Simulation summary

Formula; Space group; System; Method; Remark; Result
In5Al3As8; Cm; neutral In vacancy (site 2 of 5), 32-atom cell, from the pure elements; PBEsol; doubtful; energy of formation 3.13 eV
Mg2Cd2HgTe5; C2; neutral Hg-on-Cd antisite, 30-atom cell; TASK; -; "calculated width of the largest electronic gap close to EF 2.043 eV; calculated occupied-unoccupied gap 2.043 eV"
tetragonal MgPt5As; P4/mmm, No. 123; substitutional Sb on the As site, site fraction 1/4; r2SCAN; -; near-Fermi-level density of states (DOS, window half-width ≈ 0.4 eV) 0.420 states/eV per atom
rhombohedral In2Ga3AsSb4; R3m, No. 160; (11-20) slab, 4.4-Å-thick slab; PBEsol; -; valence band maximum below the vacuum level 4.90 eV